Calculated properties

| compound | symmetry | system | functional | remark | surface energy γ [J m-2] |
|---|---|---|---|---|---|
| monoclinic ordered TlBr$_{0.8}$I$_{0.2}$ | C2/m, No. 12 | (110) face, 8.9 Å film | HSE06 hybrid DFT | - | 0.13 |
| NaBH3 | P-1 | (110) surface, 11.2 Å film | r2SCAN+D3(BJ) | - | 0.30 |
| Nb10Ge7 | P-31m | (10-11) surface, 8.4 Å film | MACE-MPA-0 (machine-learned potential) | - | 1.67 |
| monoclinic AcHO$_{2}$ | P2$_{1}$/m, No. 11 | (100) face, 4.3 Å film | DFT-LDA | doubtful: it includes the strain energy of another functional's geometry | 0.62 |
| tetragonal TaCu | P4/nmm, No. 129 | (100) face, 11.1 Å film | HSE06 hybrid DFT | doubtful: it includes the strain energy of another functional's geometry | 2.37 |
| trigonal Sr$_{6}$Pt$_{2}$Pd | P$\bar{3}$1m, No. 162 | (10$\bar{1}$1) face, 14.1 Å film | HSE06 hybrid DFT | doubtful: it includes the strain energy of another functional's geometry | 0.50 |
| monoclinic BaGaSnSb$_{3}$ | P2$_{1}$/m, No. 11 | (010) face, 4.5 Å film | r2SCAN meta-GGA | doubtful: it includes the strain energy of another functional's geometry | 0.24 |
| hexagonal ZrAgAl | P$\bar{6}$2m, No. 189 | (10$\bar{1}$0) face, 17.6 Å film | r2SCAN+SOC | doubtful: it includes the strain energy of another functional's geometry | 1.89 |
| B1 AmP | - | (110) face, 11.9 Å film | PBEsol+SOC | - | 1.48 |
| tetragonal Ba$_{5}$Zn$_{4}$Ga | P4/mmm, No. 123 | (110) face, 11.3 Å film | MACE-MPA-0 (machine-learned potential) | - | 0.35 |
| monoclinic NbCrTe$_{5}$ | P2$_{1}$/m, No. 11 | (010) face, 7.6 Å film | DFT (PBEsol) | - | 0.70 |
| AgAlSe2 | R-3m | (10-10) surface, 5.4 Å film | r2SCAN meta-GGA | - | 0.77 |
| WTi2VC4 | C2/m | (010) surface, 7.5 Å film | PET-OMAD-S (machine-learned potential) | - | 3.41 |
| tetragonal USbS | P4/nmm, No. 129 | (100) face, 8.0 Å film | SevenNet-l3i5 (machine-learned potential) | - | 0.62 |
| monoclinic Ag$_{3}$Al | C2/c, No. 15 | (001) face, 4.7 Å film | DFT (PBEsol) | - | 0.98 |
| rhombohedral Sn$_{3}$P$_{4}$ | R$\bar{3}$m, No. 166 | (11$\bar{2}$0) face, 8.2 Å film | DFT (PBEsol) | - | 0.51 |